| crystal | symmetry | theory | atomic volume [Å3/atom] |
|---|---|---|---|
| Na2ClF | P4/mmm | PBE | 18.7 |